First-principles data

Calculations on L21 Pd$_{2}$ZrIn with r2SCAN, for the best-conducting or the mean polarisation (remark: above a zero of ε1 at 1.80 eV that is too damped to count) yield an E$_{pl}$ of the lowest plasmon mode (best-conducting or average polarization) of 12.41 eV. Calculations on BaTi2SnO6 (R3m) with r2SCAN+rVV10 yield an electron density-of-states effective mass of 5.31 m_0, a lightest principal electron mass of 2.03 m_0, an effective electron mass m$_{n}$* in the direction of largest mass of 2.35 m_0, an energy separation to the next conduction band at the CBM of 0.19 eV, a hole density-of-states effective mass of 7.55 m_0 and a minimum eigenvalue of the hole effective-mass tensor of 0.98 m_0. With linear response in PBEsol, we obtain for NbPdCu$_{4}$ (#216) a λ of 0.56. With r²SCAN, we obtain for SrRh$_{2}$Ge$_{2}$ (#139) a total magnetic moment per atom of 0.00 μ_B/atom.